Simulation summary

When ordered Ba0.5Sr0.5PbO3 (space group Imm2) is calculated with DFT (PBEsol), the volume is 15 Å³/atom.
When the (010) surface plane of WNb (space group Cmmm) (11.3 Å film) is calculated with r2SCAN+SOC, the density of states within about 0.2 eV of the Fermi level is 0.762 states/eV per atom.
We ran r2SCAN meta-GGA on a Sb-on-As substitution (Sb_As) (next to 3 As, 2 Hf and 3 Mo) in MoHfAs4 (space group Cm) (1 in 24) and found that its computed gap between filled and empty levels is 0.157 eV.
We ran r2SCAN meta-GGA on the (111) surface plane of AuCu3-type Sn3Y (space group Pm-3m) (10.7 Å film) and found that its work function is 3.9 eV.